diffusion of the Al self-interstitial in bulk CsCl-type RhAl by RPBE (remark: not checked against measurements) → activation barrier for migration 0.18 eV
incoming O atom adsorbed on Mo(110) with 16.9 Si per nm² already on the surface, 1.12 nm² cell by optB88-vdW//rev-vdW-DF2 (remark: the same calculation in rev-vdW-DF2 missed its lab check on clean surfaces; the surface itself rearranges; the layer rearranges into a higher form than its reference, and a lower one may exist) → E_f (vs. H2O(g), H2(g)) -1.18 eV, shift in adsorption energy vs. the clean surface (positive if weaker) 0.73 eV
uncovered (111) face of copper, In atom (bonded to 3 C, and to 3 Cu of the surface) of intact adsorbed InMe3, coverage 1.14 per nm² by PBEsol ΔSCF on r²SCAN+rVV10 geometries (remark: its lab check passed, but had no case like this; its calibration, in a metal, may not carry over; at best metastable, as a reacted form is lower) → In 3d5/2 core-level binding energy relative to EF (calibrated against one experimental peak) 443.07 eV
gas-phase dissociation Ru(Me-amd)2(CO)2⁺ → Ru(Me-amd)(CO)2⁺ + Me-amd, Me-amd: N,N'-dimethylacetamidinato by ωB97M-V//ωB97X-D3(BJ) (remark: not checked against measurements; a ground state's spin is unsure) → fragmentation energy at 0 K 3.36 eV
elementary step RhCl(PF3)* → RhCl* + PF3* over Rh(111) in the presence of 2.0 preadsorbed CN species per nm², 1.01 nm² cell by RPBE//rev-vdW-DF2 (remark: this method puts whole depositions too far uphill) → reaction energy for separately adsorbed reactants and products -0.46 eV
the reaction SiH2SiH2* → 2 SiH2* on Si-terminated NbSi2(10-12) by r²SCAN+rVV10//rev-vdW-DF2 (remark: not checked against measurements; an adsorbate has partly split) → reaction energy for separately adsorbed reactants and products -0.08 eV
gas-phase reaction Zn(OtBu)2 + HF → ZnF(OtBu) + tBuOH by ωB97M(2)//PBE0-D3(BJ) (remark: not checked against measurements) → enthalpy of reaction at 298 K -25.4 kJ mol⁻¹
Ti2AlC (P6_3/mmc, No. 194), B bound to the Al vacancy, B next to 4 Al and 4 Ti by RPBE on rescaled r²SCAN geometries (remark: not checked against measurements) → ZPE-uncorrected E_bind(B_i–vacancy) with attraction taken as positive 0.79 eV, zero-point-corrected vacancy binding energy E_bind of interstitial B (ZPE from r2SCAN, positive when binding is favorable) 0.82 eV
atomic Cl adsorbed on hydroxylated monoclinic HfO2(-111), with 2.3 terminal OH, 2.3 bridging OH and 2.3 H2O per nm², coverage 0.76 per nm² by r²SCAN+rVV10 (remark: not checked against measurements) → adsorption energy E_ads (negative = exothermic) -1.41 eV, adsorption energy with respect to 1/2 Cl2(g) -0.10 eV
B2 YAg by RPBE → a-axis lattice constant 3.688 angstrom [measured: a = 3.62 Å (CsCl type, 298 K)]
bare Ir(111), Ta atom (bonded to 5 N, and to 2 Ir of the surface) of intact adsorbed Ta(NMe2)5, coverage 0.98 per nm² by PBEsol ΔSCF on r²SCAN+rVV10 geometries (remark: not checked against measurements; partly dissociated, with a bond stretched by over 18%; less sure for a transition metal in a compound) → core-level Ta 4f7/2 binding-energy shift (relative to Ta bonded to 5 N in gaseous Ta(NMe2)5, after adding the adsorbate-free surface's work function) 0.78 eV
polar o-ZrO2 with 6.25% of the cations replaced by La, placed by filling adjacent cation planes normal to its b axis in turn, and 1.56% of the O sites vacant for compensation, stress-free, Zr30La2O63 cell, uniform polarization reversal with oxygen crossing the cation planes, through Pbcm by DFT (LDA) (remark: the same calculation in r2SCAN+rVV10 missed its lab check; real films switch at far lower fields) → intrinsic Ec from the steepest slope of the path (forward) 16.0 MV/cm, intrinsic coercive field for backward switching, from the steepest slope of the energy path 16.1 MV/cm
amorphous phase of In-Ga-Zn-O with 2:2:1 cation stoichiometry, In atom (bonded to 5 O and 1 H; to 6 O without the defect; 1.93 Å from the defect) at interstitial H (charge -1; as H on metal; nearest metals Zn at 1.9 Å, In at 1.9 Å, In at 2.1 Å, In at 3.2 Å and In at 3.3 Å) by LAK on r²SCAN geometries (remark: such values missed their lab check, which had only other elements; a learned potential made the glass; usually not the lowest form at this charge) → quadrupole coupling constant C_Q of ¹¹⁵In -142 MHz
Ge-I, pair made of an O interstitial defect and an O interstitial defect (O_i–O_i), at the measured lattice, charge 0, Cs symmetry, local vibrational mode: the highest of 4, shared by the defect's O and O by RPBE → ω_harm (64-site cell, 1 k-point) 726 cm^-1
Al (Fm-3m), free-standing 0.75 nm diameter [111] nanowire, 19 atoms per repeat by RPBE on rescaled r²SCAN geometries → N(EF) 0.441 states/(eV atom)
SiMe2(NMe2)2 adsorbed on bare RuAl(110), coverage 1.00 per nm², intact by rev-vdW-DF2 → shortest N-Ru bond length between adsorbate and surface 2.36 angstrom
C on Si's site with added H near the interface of SiO2 on the polar faces of 4H-SiC, 0.8 Å into the 4H-SiC from interface 1, the Si face, (0001), of 4H-SiC against SiO2 by DFT-r2SCAN (remark: one site in one model; one charge is only metastable; the passivant doesn't stay bonded at the defect; includes a wider rearrangement of the stack; its depth differs with its charge; the same calculation in HSE06 missed its lab check) → Et − Ev (+3/+1), 4H-SiC -0.38 eV, Et − Ev (+2/+1), 4H-SiC -1.20 eV
MnCl2(10-14), reaction Mn(CO)* + 2 Cl* → Mn vacancy + MnCl2(CO)(g) at a top Mn atom (originally bonded to 5 Cl), 1.58 nm² cell by rev-vdW-DF2//r²SCAN+rVV10 (remark: not checked against measurements) → desorption energy (E_des) of the etch product 2.31 eV
substrate-free ZrO2 film 6 cation layers thick, cut parallel to the (100) plane of the monoclinic P21/c crystal, at +1.5% biaxial strain, bare by PBEsol on r²SCAN+rVV10 geometries (remark: not checked against measurements) → surface energy (mean of both faces, relative to the equally strained crystal) 1.55 J/m², formation energy from unstrained monoclinic (P21/c) bulk 480.6 meV per cation, E_bulk(parent crystal, same strain) − E_bulk(monoclinic P21/c, unstrained) 22.0 meV per cation, abs. face-to-face vacuum-level offset 0.00 eV
amorphous-phase InGaZnO4, O atom (of a hydroxyl; neighbours Ga at 1.89 Å (which has 5 O), In at 2.08 Å (5 O); H at 1.013 Å; 1.01 Å from the defect) at interstitial H (charge +1; as a hydroxyl; nearest metals Ga at 2.5 Å, In at 2.6 Å, In at 2.7 Å, In at 2.9 Å and Ga at 2.9 Å) by DFT-r2SCAN (remark: not checked against measurements; a learned potential made the glass; includes a lasting rearrangement of the glass; without the cell's charged background, about 0.2 eV higher per unit of positive charge; with the core hole its sign may differ) → initial-state ΔBE(O 1s) vs. the O mean in the defect-free film 0.41 eV, O 1s BE shift (initial state only, same atom, defective minus pristine) 0.91 eV
β-Si3N4, pair made of antisite Si on the N sublattice and antisite Si on the N sublattice (SiN–SiN), charge 0, on the N site with 3 Si at 1.73 Å by DFT-r2SCAN (remark: such values missed their lab check) → average change in nitrogen 1s binding energy from its perfect-crystal value for 6 atoms 3.3 Å from the defect center (initial-state approximation) -0.10 eV, average change in nitrogen 1s binding energy from its perfect-crystal value for 2 atoms 4.2 Å from the defect center (initial-state approximation) 0.56 eV
surface Al vacancy on C2/m CuAl(001) with Al/Cu termination, ideal cut, lowest-energy termination, cell with β = 125° by DFT-PBEsol (remark: the same calculation in r2SCAN missed its lab check on pure metals' adatoms; its lowest form is Cu vacancy plus Cu on Al's site) → barrier height for migration along the [0-10] direction 0.94 eV, activation energy for diffusion along [0-10] (formation + migration), stoichiometric crystal at 300 °C 1.88 eV, ETS − E(unreconstructed defect) for migration along [0-10] 0.67 eV
amorphous phase of In-Ga-Zn-O with 2:1:1 cation stoichiometry, O atom (of a hydroxyl; neighbours Ga at 1.87 Å (which has 4 O), In at 2.15 Å (4 O); H at 1.007 Å; 1.01 Å from the defect) at an O vacancy holding two H (charge +2; as one H on metal and a hydroxyl; the missing O was bonded to 1 In, 1 Ga and 2 Zn; nearest metals In at 1.8 Å, Zn at 2.0 Å, Zn at 2.2 Å, Ga at 2.4 Å and Zn at 3.6 Å) by LAK ΔSCF on r²SCAN geometries (remark: a learned potential made the glass; without the cell's charged background, about 0.2 eV higher per unit of positive charge) → O 1s XPS binding energy shift vs. the mean over O atoms in the defect-free film 2.19 eV
WCl6 on amorphous SiO2 with 4.1 OH/nm², coverage 0.69 per nm², intact by rev-vdW-DF2//r²SCAN+rVV10 (remark: the same calculation in r2SCAN+rVV10 missed its lab check; one small patch, and a learned potential made the glass; the surface is metastable, as it has a lower form) → adsorption energy E_ads (negative = exothermic) -0.72 eV